First-principles data

SiBr3_ads → SiBr2_ads + Br_ads on silicon-terminated Mo5Si3(110)
functional: harmonic transition-state theory on RPBE//rev-vdW-DF2
remark: further bonds break past the saddle
decadic logarithm of the forward rate coefficient in s⁻¹ at 200 °C: 11.7
decadic logarithm of the forward rate coefficient in s⁻¹ at 300 °C: 11.9
decadic logarithm of the forward rate coefficient in s⁻¹ at 400 °C: 12.0
log10 of the reverse rate constant in s⁻¹ at 300 °C, per site at unit coverages: -0.5

tetragonal P42/nmc ZrO2 co-doped with Sc on 6.25% of cation sites and H on 3.12% of anion sites, stress-free, one quasi-random Zr30Sc2O62H2 cell
functional: PBEsol
remark: not checked against measurements
tr(ε∞)/3: 5.59

first transition state in the aqueous cleavage of the Si-O bond of Si(OH)3-OH by OH⁻, 1 further explicit water, etchant at 1 mol/L, associative path; at this point: Si-O forms and H transfer
functional: ωB97M-V/SMD//B3LYP-D4
Si-O WBO (bond to leaving group): 0.71
net atomic charge of the silicon centre from intrinsic atomic orbitals: 1.90 e
q_IAO(leaving O): -0.94 e
forming-bond Si–O Wiberg index: 0.23

wurtzite GaN [P6_3mc], Sc(Ga)–Ca(Ga) center, charge +1, spin 1, about Cs symmetry, nucleus: N with 4 Ga at 1.93 to 1.96 Å, 2.89 Å from the atom with the most spin, mean of 2 alike
functional: r2SCAN on HSE06 geometries
CQ(¹⁴N): 0.36 MHz
net spin within the atom's Voronoi cell: 0.069 electrons